compound & system & method & remark & result \\
\hline
SiCl$_{2}$OCH$_{3}$* → CH$_{3}$O* + SiCl$_{2}$* on the Si-terminated ZrSi$_{2}$(021) surface (c < a < b) & - & RPBE//rev-vdW-DF2 & not checked against measurements & energy of reaction with all species adsorbed separately -0.22 eV \\
BCl$_{3}$ adsorbed on the clean adatom–rest-atom reconstructed Si(111)-(2×2) surface & coverage 0.65 per nm², reacted: split into BCl2 (on Si) and Cl (on Si), 1 B-Cl bond opened & ωB97M-V//r2SCAN+rVV10 & the same calculation in r2SCAN+rVV10 missed its lab check; other products may be lower & ΔE$_{ads}$, reactive, from the gas phase (exothermic < 0) -2.18 eV \\
an intermediate of the gas-phase oxidative addition Ru(cod)(CO)2 + HCl → RuH(cod)Cl(CO)2 & singlet, with both the old and the new bonds; cod: 1,5-cyclooctadiene & PW6B95-D3(BJ)//ωB97X-D3(BJ) & not checked against measurements & enthalpy relative to the separated reactants at 298 K -22.6 kJ/mol \\
amorphous In-Ga oxide (In:Ga = 2:1) & O atom (bonded to 2 In and 1 Ga; 3.34 Å from the defect) at an O vacancy (charge +2; the missing O was bonded to 2 In and 1 Ga; nearest metals In at 2.2 Å, In at 2.2 Å, Ga at 2.9 Å, In at 3.1 Å and Ga at 3.2 Å) & r2SCAN meta-GGA & not checked against measurements; a learned potential made the glass; without the cell's charged background, about 0.2 eV higher per unit of positive charge; with the core hole its sign may differ & ΔE$_{B}$(O 1s, initial state) with respect to the pristine-film O average -0.55 eV; ΔE$_{B}$(O 1s, initial state) with respect to the same site in the defect-free cell -0.04 eV \\
α-quartz SiO$_{2}$(0001) with 9.7 geminal silanols per nm² & one impact of a neutral 50 eV Ar atom, incident along the normal, aimed at a point 0.1 Å from the highest Si atom, on a line that passes 1.36 Å from O at the top and 1.42 Å from O 0.2 Å below the top, slab at 0 K, depths below the host's highest atom, negative above it & r2SCAN molecular dynamics & the total energy wasn't well conserved; one trajectory, not a mean & E$_{k}$(projectile) at t = 0.8 fs 50.01 eV; E$_{k}$(projectile) at t = 5 fs 49.78 eV; E$_{k}$(projectile) at t = 9.2 fs 48.06 eV; E$_{k}$(projectile) at t = 13.5 fs 40.78 eV; E$_{k}$(projectile) at t = 19 fs 19.92 eV; E$_{k}$(projectile) at t = 21.1 fs 9.45 eV \\
rupture of the Si–N bond of Si(NH$_{2}$)(OH)$_{2}$-NH$_{2}$ (a molecular model of silicon nitride) by the OH⁻ anion together with the N(CH$_{3}$)$_{4}$⁺ cation in water & 1 M pre-complexed etchant, +3 explicit H2O, associative route & ωB97M-V/C-PCM//B3LYP-D4 & this method missed its lab check & Gibbs free energy of association of the separated reactants into the reactant complex at 25 °C -6.4 kJ/mol; ΔG‡(TS1) vs. separated reactants (Si–O formation + H transfer, 25 °C) 44.1 kJ/mol; Gibbs free energy of the first intermediate (adduct) relative to the separated reactants at 25 °C 20.5 kJ/mol; TS2 free energy referenced to the free reactants (H-transfer step, T = 25 °C) 42.2 kJ/mol; Gibbs free energy change from the separated reactants to the second intermediate, an adduct, at 25 °C 2.7 kJ/mol; G$_{rel}$ of the 3rd intermediate (adduct, T = 25 °C, zero at isolated reactants) 5.3 kJ/mol \\
the reaction Mo(OH)Cl4* + H* → MoCl4* + H2O* on Si-terminated Mo5Si3(110) & - & rev-vdW-DF2 & this method puts whole depositions too far uphill; a bond is so stretched that an adsorbate may be little more than its pieces & energy of reaction with all species adsorbed separately 0.62 eV \\
a-InGaZnO$_{4}$ obtained at a quenching rate of 3 K ps⁻¹ & O atom (bonded to 1 In, 1 Ga and 1 Zn; 3.79 Å from the defect) at interstitial H (charge -1; as a hydroxyl; nearest metals Ga at 2.4 Å, Ga at 2.4 Å, Zn at 2.6 Å, Ga at 3.2 Å and Ga at 3.3 Å) & HSE06 on r2SCAN geometries & such values missed their lab check; a learned potential made the glass; it may ionize in a larger cell; metals trap two of the electrons, and in HSE06 such forms are almost never as stable as charge +1 & C_Q (e²qQ/h) of ¹⁷O 5.35 MHz \\
dissociation of adsorbed Zr(CH$_{3}$)F$_{3}$ into adsorbed ZrF$_{3}$ and CH$_{3}$ on the Al-terminated (110) surface of D0₂₃ ZrAl$_{3}$ & - & optB88-vdW//rev-vdW-DF2 & this method puts whole depositions too far uphill & energy of reaction with all species adsorbed separately 0.57 eV \\
hexagonal GeO$_{2}$ & nearest-neighbor V$_\text{O}$–Y$_\text{Ge}$ pair, ground-state structure at each charge state q & r2SCAN meta-GGA & not checked against measurements & lowest principal value of the force dipole tensor at defect charge q = +1, Fermi level at the top of the valence band (positive when it dilates the crystal) -3.0 eV; P$_{2}$ (principal elastic dipole components ordered P$_{1}$ ≤ P$_{2}$ ≤ P$_{3}$, positive = expansive), q = +1, E$_{F}$ = E$_{VBM}$ -1.2 eV; largest principal value of the elastic dipole tensor in charge state +1 with the Fermi level at the VBM (positive for lattice expansion) 2.7 eV \\
indium zinc oxide (amorphous, 1 In per 1 Zn) & In atom (bonded to 6 O; 3.98 Å from the defect) at an O vacancy (charge +2; the missing O was bonded to 4 In; nearest metals In at 2.2 Å, In at 2.3 Å, In at 2.4 Å, In at 2.8 Å and Zn at 3.2 Å) & LAK on r2SCAN geometries & such values missed their lab check, which had only other elements; a learned potential made the glass & C_Q (e²qQ/h) of ¹¹⁵In -95 MHz \\
third transition state in the aqueous cleavage of the Si-O bond of Si(OH)2F-OH by HF2⁻ with NH4⁺ & 3 further explicit waters, etchant at 1 mol/L, its parts already together, associative path; at this point: Si-O breaks & ωB97M-V/SMD//B3LYP-D4 & - & Wiberg bond index (WBI) for the Si-O bond to the departing group 0.20; IAO charge on the central Si atom 2.01 e; IAO atomic charge on the departing O atom -0.78 e \\